Calculated properties

zirconium nitride bromide, freestanding sheet, +2% biaxial strain in its plane
functional: LDA
computed minimum direct band gap: 1.571 eV

copper scandium oxide (P4/mmm, tetragonal)
functional: PBEsol
mean density of states in a window of roughly ±0.2 eV centred on EF: 0.287 states/eV per atom
average Fermi velocity: 5.313 10⁵ m/s